DFT results

Within optB86b-vdW, the (10-10) facet of Sc6RhAs2 (P-62m, hexagonal) (19.0 Å film) is found to have a work function Φ of 3.20 eV.
Within r2SCAN, the (11-20) facet of NiSnSb2 (P3m1, trigonal) (8.2 Å film) is found to have a work function Φ of 4.28 eV.
Within TASK, Bi substituting for Te (next to 3 Ga) in a sheet of In2Ga4Te3S3 (1 in 9) (remark: doubtful) is found to have a work function Φ of 5.54 eV.
The (11-20) facet of Mo2AlC (R3m, rhombohedral) (7.5 Å film) was studied in LDA, where its work function Φ equals 4.37 eV.